{"compound": "(101)-oriented alpha-cristobalite SiO₂ with a silanol number of 4.9 OH/nm2 (all single silanols)", "system": "reaction B-O-H* + AlMe3 → B-O-AlMe2* + CH4 (next cycle's ligand exchange; following O-H* + BCl3 → O-BCl2* + HCl and then O-BCl2* + H2O → O-BCl(OH)* + HCl and then O-BCl(OH)* + H2O → O-B(OH)2* + HCl; the grafted B is bonded to one O of the surface), 1.63 nm² supercell", "method": "RPBE//r2SCAN+rVV10", "remark": "not checked against measurements; other bonds change too", "ΔE_rxn (separated reactants → separated products) [eV]": -1.79, "energy of reaction with all products still adsorbed, relative to the isolated reactants [eV]": -1.65, "desorption energy of the gas-phase product [eV]": -0.14}
{"compound": "hydroxylated anatase TiO2(001), with 4.7 terminal OH per nm²", "system": "reaction OH* + EtOH → OEt* + H2O (surface group's replacement), 1.28 nm² cell", "method": "transition-state theory on ωB97M-V//r2SCAN+rVV10", "remark": "not checked against measurements; the products lie above the transition state", "log rate (base 10, s⁻¹ per free site) with the gas at 1 Torr as the initial state, at 200 °C": 4.4, "log rate (base 10, s⁻¹ per free site) with the gas at 1 Torr as the initial state, at 300 °C": 3.8, "log rate (base 10, s⁻¹ per free site) with the gas at 1 Torr as the initial state, at 400 °C": 3.4, "common logarithm of the rate constant in s⁻¹ for the adsorbed reactant to cross the barrier at 100 °C": 8.6, "common logarithm of the rate constant in s⁻¹ for the adsorbed reactant to cross the barrier at 200 °C": 9.5, "common logarithm of the rate constant in s⁻¹ for the adsorbed reactant to cross the barrier at 300 °C": 10.1}
{"compound": "m-hafnium oxide", "system": "Y-F pair (Y(Hf)–F(O)), charge +1, spin 1/2, on the O site with 3 Hf at a mean 2.08 Å, about C1 symmetry, nucleus: O with 3 Hf at 2.04 to 2.16 Å, 2.83 Å from the atom with the most spin", "method": "r2SCAN on HSE06 geometries", "remark": "the sign means little, as η is near 1", "¹⁷O quadrupolar coupling constant CQ [MHz]": -1.08}
{"compound": "amorphous Ga-Zn oxide (Ga:Zn = 2:1)", "system": "O atom (bonded to 2 Ga and 1 Zn; 3.14 Å from the defect) at interstitial H (charge -1; as H on metal; nearest metals Ga at 1.6 Å, Zn at 2.1 Å, Zn at 2.8 Å, Ga at 2.9 Å and Zn at 3.5 Å)", "method": "LAK on r2SCAN geometries", "remark": "such values missed their lab check; a learned potential made the glass; usually not the lowest form at this charge; includes a lasting rearrangement of the glass", "¹⁷O NMR quadrupolar coupling parameter C_Q [MHz]": 4.93}
{"compound": "gas-phase reaction MoO2(acac)2 + cyclo[NHSiH2NHSiH2] → MoO2(cyclo[NSiH2NHSiH2])(acac) + Hacac", "system": "second reactant: a molecular model of a silazane ring of two Si; surface modeled: silicon nitride; Hacac: acetylacetone (enol), acac: acetylacetonate", "method": "transition-state theory with Eckart tunneling on PW6B95-D3(BJ)//ωB97X-D3(BJ) (ωB97X-V for some structures)", "remark": "not checked against measurements; a structure keeps a stray imaginary mode", "log10 rate constant (cm3 molecule-1 s-1, 100 °C, high-P limit)": -17.8, "log10 rate constant (cm3 molecule-1 s-1, 200 °C, high-P limit)": -17.3, "log10 rate constant (cm3 molecule-1 s-1, 300 °C, high-P limit)": -17.0, "log10 rate constant (cm3 molecule-1 s-1, 400 °C, high-P limit)": -16.8}
{"compound": "gas-phase dissociative electron attachment e⁻ + Ti(GeH3)(NMe2)3 → Ti(GeH3)(NMe2)2 + NMe2⁻", "method": "ωB97M-V//ωB97X-D3(BJ)", "remark": "not checked against measurements", "0 K thermochemical threshold energy [eV]": 2.98}
{"compound": "HfO₂ (monoclinic, (001) orientation) on SiO₂ (amorphous)", "system": "Si atom (bonded to 3 O at 1.60 to 1.63 Å and 1 Si at 2.37 Å; 1.3 Å from the defect's centre; 4.0 Å into the amorphous SiO2 from the interface) at an O vacancy (charge 0; 4.6 Å into the amorphous SiO2 from the interface) in a stack", "method": "PBEsol ΔSCF on HSE06 geometries", "remark": "atoms' shifts narrowly missed their lab check; one small model of the interface; the frozen core made Si's shifts 12% too large in test molecules", "Si 2p CLS vs. mean BE inside defect-free a-SiO₂ [eV]": -1.12, "Si 2p initial-state shift with respect to the average binding energy in the interior of the amorphous SiO₂ without the defect [eV]": -0.61, "final-state term in ΔEB(Si 2p), taking the interior mean of the defect-free amorphous SiO₂ as zero [eV]": -0.51}
{"compound": "GaN(101̄0) with one NH₂ on each top Ga and one H on each top N, after 1.0 NH₂ per nm² are replaced by Cl", "system": "0.99 nm² surface cell", "method": "HSE06//r2SCAN+rVV10", "valence band maximum of the slab's upper half relative to vacuum [eV]": -6.32, "vacuum-referenced CBM projected on the upper half of the slab [eV]": -2.55}
{"compound": "V_N–2F complex near the Al₂O₃/GaN(0001) interface", "system": "in the GaN, 0.9 Å away from interface 2 with Al₂O₃, nitrogen face (0001̄)", "method": "HISS", "remark": "one site in one model; shallow levels aren't counted; includes a wider rearrangement of the stack; its depth differs with its charge", "equilibrium defect charge state across the full band gap of GaN [e]": 1}
{"compound": "a-In–Ga–Zn–O with cation ratio In:Ga:Zn = 1:4:1", "system": "O atom (bonded to 1 In and 2 Ga; 2.83 Å from the defect) (the higher in coupling of 2 such) at interstitial H (charge -1; as H on metal; nearest metals Ga at 1.6 Å, Zn at 2.7 Å, Ga at 3.1 Å, Ga at 3.2 Å and Zn at 3.3 Å)", "method": "LAK on r2SCAN geometries", "remark": "such values missed their lab check; a learned potential made the glass; usually not the lowest form at this charge", "¹⁷O NMR quadrupolar coupling parameter C_Q [MHz]": 4.28}
{"compound": "reaction 2 MoOCl4(g) + 9/2 H2(g) + NH3(g) → Mo2N(s) + 8 HCl(g) + 2 H2O(g)", "method": "optB88-vdW//rev-vdW-DF2", "remark": "this method missed its lab check, putting depositions too far uphill", "ΔE_elec of reaction [eV]": 1.95, "reaction free energy ΔG(T = 200 °C, pi = 1 bar for each gas) [eV]": 0.17, "reaction free energy ΔG(T = 300 °C, pi = 1 bar for each gas) [eV]": -0.21, "reaction free energy ΔG(T = 400 °C, pi = 1 bar for each gas) [eV]": -0.58}
{"compound": "HF-mediated Ti–O bond scission in the TiO₂ model cluster Ti(OH)₃-OTi(OH)₃ in water", "system": "1 M etchant, no further explicit water, pathway beginning with the metal binding the incoming group", "method": "LC-ωPBE-D3(BJ)/SMD//B3LYP-D4", "remark": "this method missed its lab check; the change with temperature is unreliable; the metal has fewer neighbors than in many solids, so may react far more easily than its film; the metal may hold too few waters; ωB97M-V's barriers on metals are below measured ones; forms with a further bridge, which can be much lower, were left out", "log10 of the pseudo-first-order Eyring rate constant per bond in s⁻¹ at 80 °C and 1 mol/L etchant": 3.4}
{"compound": "silicon-rich hydrogenated amorphous silicon nitride (SiN:H) with 13% H (modelled as Si52N56H16)", "system": "reaction Si-Si + H2 → Si-H + H-Si of one molecule with one Si-Si bond, at one 2.37 Å bond picked for a low product, with the attacked Si bonded to 3 N and 1 Si, and the leaving Si to 3 N and 1 Si at angles of 98°, 98° and 117° to the bond, at the transition state", "method": "r2SCAN+rVV10", "remark": "the glass is a bond-switching model; the highest of 2 saddles", "imaginary frequency ωi of the unstable mode in an otherwise rigid glass [cm-1]": 451, "distance between the attacked and leaving Si atoms [Å]": 2.37, "Si–H distance (attacked atom to the molecule's attacking atom) [Å]": 3.29, "H···H distance (attacking atom of the molecule to transferred atom) [Å]": 0.75, "separation between the departing silicon and the hydrogen being transferred [Å]": 1.89}
{"compound": "vapor-phase reaction of the amidinate Rh(Me-amd)(CO)₂ with HF yielding RhH(Me-amd)F(CO)₂", "system": "Me-amd: N,N'-dimethylacetamidinate", "method": "ωB97X-D3(BJ)", "remark": "a species has a lower, rearranged form", "F–H distance in the product (broken bond) [Å]": 2.51, "BO_Mayer(F–H) of the broken bond in the product": 0.00, "r_Rh–F (new bond, product geometry) [Å]": 1.97, "Rh-F Mayer BO (bond formed, product)": 0.68, "r_Rh–H (new bond, product geometry) [Å]": 1.55, "Rh-H Mayer BO (bond formed, product)": 0.87}
{"compound": "silicon carbide", "space_group": "No. 186", "system": "substitutional F on the C site at the C-core vacancy-type Frank partial, 4H polytype, b = 1/4[0001], line direction ⟨11-20⟩, fault plane (0001), lowest-energy core found, one defect every 12.3 Å along the line", "method": "HSE06 on r2SCAN geometries", "remark": "not checked against measurements", "equilibrium charge state q at the dislocation core for EF = E_VBM + Eg/2 [e]": 1, "lowest-formation-energy charge state in the bulk crystal, EF at midgap [e]": 1, "(+1/0) transition level above the bulk valence band maximum for the defect at the dislocation core [eV]": 1.64, "ε(+3/+1) − E_VBM in the bulk [eV]": 1.12, "ε(+1/0) − E_VBM in the bulk [eV]": 2.88, "ε(0/-1) − E_VBM in the bulk [eV]": 3.02}
{"compound": "titanium disilicide", "space_group": "No. 70", "system": "freestanding (010) thin film (t = 1.24 nm), a < b < c setting, 18 layers of atoms, top and bottom cleaved 0.72 Å beyond the next Ti layer to expose Si, top covered with an ordered array of 4.9 O adatoms per nm²", "method": "RPBE on rescaled r2SCAN geometries", "remark": "this method missed its lab check on elements' work functions", "average work function of the top and bottom surfaces [eV]": 4.81}
{"compound": "a Si dangling bond (backed by three Si) near the interface of SiO2 on Si(001)", "system": "0.7 Å into the Si from interface 2, total charge +1, reaction: Si-H → bare Si + H on a nearby anion", "method": "HISS", "remark": "one path at one site in one model; the same calculation in HSE06 missed its lab check", "barrier height for the reverse reaction [eV]": 0.60}
{"compound": "monoclinic HfO2(010) between TiN(001) electrodes", "system": "added F atom (bonded to 5 Ti at 2.27 to 2.34 Å; in the electrode's outer plane) at F on N's site (in the electrode's outer plane) in a stack", "method": "PBEsol ΔSCF on r2SCAN geometries", "remark": "atoms' shifts narrowly missed their lab check; one small model of the interface; the stack has a lower, rebuilt form; the oxide's binding energies are probably too high", "F 1s BE (vs. EF, calibrated to one measured line) [eV]": 685.96}
{"compound": "the gas-phase reaction Hf(N(CH3)2)4 + C6H5OH → Hf(OC6H5)(N(CH3)2)3 + HN(CH3)2", "system": "second reactant: a molecular model of a phenolic hydroxyl; surface modeled: an oxidised carbon mask, or a resist", "method": "r2SCAN-D4//ωB97X-D3(BJ)", "remark": "not checked against measurements", "ΔH_rxn at 298 K [kJ mol⁻¹]": -80.6}
{"compound": "C", "space_group": "Fd-3m", "system": "Pt on C's site, charge -2, spin 1, about C3v symmetry, nucleus: Pt with 7 C at 1.89 to 2.52 Å, part of the defect and with the most spin", "method": "hybrid DFT (HSE06)", "remark": "transition-metal guests' couplings missed their lab check; the ground state is unsure; much of the isotropic part may be the PAW potential's error; the orbital term is left out, and may be large", "A_iso(¹⁹⁵Pt) [MHz]": -449}
{"compound": "a-In–Ga–Zn–O with cation ratio In:Ga:Zn = 2:3:1", "system": "O atom (bonded to 2 In, 1 Ga and 1 Zn; 3.01 Å from the defect) at interstitial H (charge +1; as a hydroxyl; nearest metals Ga at 2.5 Å, In at 2.6 Å, In at 2.8 Å, In at 2.8 Å and In at 3.1 Å)", "method": "HSE06 on r2SCAN geometries", "remark": "such values missed their lab check; a learned potential made the glass", "¹⁷O NMR quadrupolar coupling parameter C_Q [MHz]": 3.05}
{"compound": "tungsten disilicide", "space_group": "No. 139", "system": "freestanding (110) thin film (t = 4.09 nm), conduction along [11̄1̄] at 300 K, 18 atomic planes thick", "method": "DFT (r2SCAN)", "remark": "not checked against measurements", "ballistic conductance per unit width [G₀/nm]": 10.9, "specific ballistic conductance Gb/A [×10¹⁵ S/m²]": 0.207, "specific ballistic conductance (G/A) divided by its bulk value": 1.36, "fraction of bulk conductivity at the same constant scattering time": 0.841}
{"compound": "exit-channel complex of the gas-phase ReF₆ + AlCl₃ → ReClF₅ + AlCl₂F ligand exchange", "system": "doublet spin state", "method": "r2SCAN-D4//ωB97X-D3(BJ)", "remark": "not checked against measurements; strong spin-orbit coupling is left out", "298 K enthalpy referenced to the isolated reactants [kJ mol⁻¹]": -78.8}
{"compound": "(0001)-oriented β-Si₃N₄ with 6.0 NH₂ and 6.0 NH surface species per nm²", "system": "band of the wag of NH2 bonded to Hf (mixed with the torsion of NH2 bonded to Hf; 3 modes per cell) at the reacting site after the step N-HfCl(NH2)2* + NH3 → N-Hf(NH2)3* + HCl (earlier: HfCl4 binds at N-H and loses Cl as HCl, then NH3 replaces the grafted group's Cl with NH2, releasing HCl (twice)), cell area 1.5 nm²", "method": "rev-vdW-DF2", "remark": "such values missed their lab check in r2SCAN+rVV10; the product may have lower forms; less sure, as it couples to atoms that were held", "mean harmonic wavenumber weighted by IR intensity [cm-1]": 445}
{"compound": "reaction C2H2* → 2 CH* on Ru/Si-terminated CsCl-type RuSi(110) precovered with 14.4 Si per nm²", "system": "surface cell area 0.97 nm²", "method": "rev-vdW-DF2", "remark": "this method missed its lab check on clean surfaces' barriers; the barrier may be too high, as the path starts above the reactants' lowest state; the surface itself rearranges", "transition-state energy referenced to the vapour-phase reactant [eV]": -0.55, "ETS(covered) − ETS(clean), both relative to the gas phase [eV]": 0.13}
{"compound": "Ni₂Al₃", "space_group": "No. 164", "system": "vacancy-assisted Be migration, occupying the Al lattice site, associated with a missing Al atom", "method": "DFT (r2SCAN)", "remark": "not checked against measurements", "solute–vacancy binding energy (positive = attractive) [eV]": -0.05}
{"compound": "reactant-side complex (gas-phase protolysis, WBr₅ + H₂O₂ → W(OOH)Br₄ + HBr)", "system": "doublet spin state", "method": "ωB97X-D3(BJ)", "entropy difference ΔS vs. free reactants (298 K, 1 bar) [J/(mol K)]": -164.9, "Hirshfeld charge of the first reactant fragment [e]": -0.13, "spin density summed over the first reactant's atoms": 1.00}
{"compound": "hydrogenated amorphous silicon, with 10% H (modelled as H12Si108)", "system": "reaction Si-H + NH3 → Si-NH2 + H2 of one molecule with one Si-H bond, at one 1.5 Å bond picked as typical, with the attacked Si bonded to H at 1.50, Si at 2.30, Si at 2.32 and Si at 2.32 Å, and the leaving H to 1 Si, in the product", "method": "r2SCAN+rVV10", "remark": "a learned potential made the glass", "internuclear distance r between the attacked silicon and the nitrogen of the attacking molecule [Å]": 1.74}
{"compound": "interstitial zinc near the interface between amorphous Al₂O₃ and the underlying amorphous InGa₃Zn₂O₈", "system": "0.7 Å into the amorphous InGa3Zn2O8 from interface 2, bonded to 4 O at charge +2", "method": "hybrid DFT (HSE06)", "remark": "one site in one model", "spin-only total magnetic moment of the supercell, charge state +2 [μ_B]": 0.00, "minimum bond length at the Zn atom (Zn–O bond), charge state +2 [Å]": 1.982, "IAO partial charge on Zn (charge state +2) [e]": 1.53}
{"compound": "one H atom captured in an O vacancy in a-InSnZnO_x (In:Sn:Zn = 4:1:1)", "method": "hybrid DFT (HSE06)", "remark": "a learned potential made the glass; not checked against measurements; the RPA puts such levels lower in energy; some of its traps are shallow in r2SCAN, and may ionise in a larger cell; leaves out sites that trap nothing; at some sites another trap is over 1 eV lower", "standard deviation among sites of the thermodynamic charge transition level (+1/-1) [eV]": 0.34, "transition energy E(+1/-1), standard deviation over sites, after any downhill jump in each charge state [eV]": 0.33}
{"compound": "a-In–Ga–Zn–O with cation ratio In:Ga:Zn = 10:1:1", "system": "O atom (neighbours In at 2.07 Å (which has 4 O), In at 2.14 Å (5 O), In at 2.17 Å (5 O); 2.42 Å from the defect) at an O vacancy (charge 0; the missing O was bonded to 4 In; nearest metals In at 1.8 Å, In at 2.0 Å, In at 2.4 Å, In at 2.7 Å and In at 3.9 Å), spectrum broadened by 1 eV, photon energies calibrated using the experimental ZnO peak", "method": "r2SCAN with half a core hole", "remark": "such values missed their lab check; a learned potential made the glass", "O K-edge onset energy (σ = 0.25 Mb) [eV]": 530.58, "centroid energy of the O K-edge absorption spectrum between 528 and 548 eV [eV]": 538.01, "1st peak energy in O K-XANES (of 3 peaks) [eV]": 532.9, "O K-edge absorption peak energy (2nd of 3 peaks) [eV]": 537.8, "energy of the 3rd of 3 absorption maxima at the oxygen K edge [eV]": 540.2}
{"compound": "defect complex of an oxygen vacancy and an added fluorine atom near the a-La₂O₃/a-SiO₂ heterointerface", "system": "1.8 angstroms inside the La₂O₃ (amorphous) from interface 1", "method": "DFT (r2SCAN)", "remark": "one site in one model; a metastable level in HSE06; includes a wider rearrangement of the stack; involves a charge at which the stack's own anions bond to each other; an unsure charge correction; the same calculation in HSE06 missed its lab check", "Et − Ev (+3/+2), a-La₂O₃ [eV]": 1.07}